{"formula": "Pt₃In₂", "sg": "P6₃/mmc, no. 194", "case": "substitutional Ag on the In site (AgIn) (site 2 of 3), 1/16 substitution", "xc": "MACE-MPA-0 (machine-learned potential)", "ΔE_sub [eV]": 1.4}